Simulation summary

Within PBEsol on HSE06 geometries, interstitial Zr in Si-I (charge +1, spin 3/2, about Td symmetry, nucleus: Si with 4 Si at 2.35 to 2.36 Å, 6.1 Å from the atom with the most spin, mean of 24 alike) is found to have a net spin on the atom (in its Voronoi cell) of 0.014 electrons.
A complex of a missing C atom and interstitial H in zinc-blende SiC (3C polytype, charge 0, spin 1/2, about C2v symmetry, nucleus: Si with 1 H at 1.63 Å and 3 C at 1.87 to 1.89 Å, with the most spin, mean of 2 alike) was studied in HSE06 hybrid DFT, where its net spin on the atom (in its Voronoi cell) equals 0.203 electrons, its net s spin on the atom (in its PAW sphere) equals 0.032 electrons, its net p spin on the atom (in its PAW sphere) equals 0.107 electrons and its net d spin on the atom (in its PAW sphere) equals 0.004 electrons.
Within DD-PBE0 on HSE06 geometries, a vacancy of Hf in monoclinic HfO2 in P21/c (charge +1, spin 1/2, about C1 symmetry, nucleus: Hf with 7 O at 2.01 to 2.36 Å, 2.1 Å from the atom with the most spin) (remark: a lower, rearranged state exists; the state is in doubt) is found to have a net spin on the atom (in its Voronoi cell) of -0.014 electrons.